| Compound | Space group | Case | Theory | Cell volume per atom [Å3/atom] |
|---|---|---|---|---|
| Al6GaP4As3 | No. 160 | +0.8% biaxial strain in the (0001) plane | PET-MAD-S 1.6 (machine-learned potential) | 21.8 |